First-principles data

Compound	Case	Functional	Remark	Result
Ti-site Sc dopant at a head-to-tail 90° domain wall on the (101) plane of tetragonal PbTiO₃	charge state -1, defect at fractional coordinates (0.5, 0.5, 0.5) of the nonpolar parent cell, one defect per 89 Å² of domain wall	r²SCAN+rVV10	not checked against measurements; the periodic cell distorts the wall's potential step; uncorrected for its images' field, which can attract the wall	defect-to-DW binding energy (positive means attraction) 0.135 eV; abs(ΔE) between the two domains 0.000 eV
vacant O site at the 180° domain wall lying in the (100) plane of the polar o-phase (Pca2₁) of HfO₂	with the tetragonal pattern reversed and the polar layers in register, charge +1, defect at (0.25, 0.75, 0.25) of the non-polar parent's cell, 3-fold O site, one defect per 51 Å² of wall	r²SCAN+rVV10	not checked against measurements; the wall slides freely from some places; uncorrected for its images' field, which can attract the wall	defect-to-DW binding energy (positive means attraction) 0.571 eV
180° domain wall on (010) in ferroelectric orthorhombic Pca2_1 Hf₀.₅Zr₀.₅O₂ with Al substituted for Hf at the wall	cations ordered in alternating (001) layers, Pbca-type wall reversing the tetragonal pattern but keeping polar-layer registry, q = -1 defect on the (0, 0, 0) site of the paraelectric parent cell, one per 53 Å² of wall	PBEsol on r²SCAN+rVV10 geometries	not checked against measurements; uncorrected for its images' field, which can attract the wall	defect-to-DW binding energy (positive means attraction) 0.001 eV; abs(ΔE) between the two domains 0.018 eV
Al substituting for Zr paired with an O vacancy at the 180° domain wall on (100) in polar orthorhombic (Pca2₁) ZrO₂	with the tetragonal pattern reversed and the polar layers in register, charge +1, defect at (0, 0, 0) and (-0.25, -0.25, 0.25) of the non-polar parent's cell, 3-fold O site, one defect per 51 Å² of wall	LDA on r²SCAN+rVV10 geometries	not checked against measurements; the wall slides freely from some places; uncorrected for its images' field, which can attract the wall	defect-to-DW binding energy (positive means attraction) 0.668 eV
wurtzite AlN with Sc on an Al site and O on an N site, paired, at the 180° domain wall on (21-30)	IDB* wall with one kink per 2.5 unit cells, moving by kink propagation, q = +1, defect sites (0.333, 0.667, 0) and (0.333, 0.667, 0.5) in the non-polar parent cell, wall area per defect 82 Å²	r²SCAN on r²SCAN+rVV10 geometries	not checked against measurements; uncorrected for its images' field, which can attract the wall	defect-to-DW binding energy (positive means attraction) 0.139 eV; abs(ΔE) between the two domains 0.295 eV
proton bound to O at the 180° domain wall on (100) in tetragonal PbTiO3	a and b locked to those of SrTiO₃, defect with q = +1 at (0.5, 0, 0.5) (non-polar parent cell, fractional), A_wall = 65 Å² per defect	PBEsol on r²SCAN+rVV10 geometries	not checked against measurements; uncorrected for its images' field, which can attract the wall	defect-to-DW binding energy (positive means attraction) 0.231 eV; abs(ΔE) between the two domains 0.001 eV
180° domain wall on (010) in ferroelectric orthorhombic Pca2_1 HfO₂ with Zr substituted for Hf at the wall	tetragonal order retained and polar layers in registry across the DW, defect charge 0, site (0, 0, 0) of the nonpolar reference cell, 1 defect/53 Å² of DW	HSE06 on r²SCAN+rVV10 geometries	not checked against measurements	defect-to-DW binding energy (positive means attraction) 0.022 eV; abs(ΔE) between the two domains 0.001 eV
Sc_Al–Sc_Al complex at the 180° (10-10) DW in wurtzite-phase AlN	IDB* (zigzag) domain wall, defect charge 0, positions (0.333, 0.667, 0) and (-0.667, -0.333, 0) in units of the non-polar parent lattice vectors, 185 Å² of wall per defect	r²SCAN+rVV10	not checked against measurements	defect-to-DW binding energy (positive means attraction) 0.074 eV; abs(ΔE) between the two domains 0.000 eV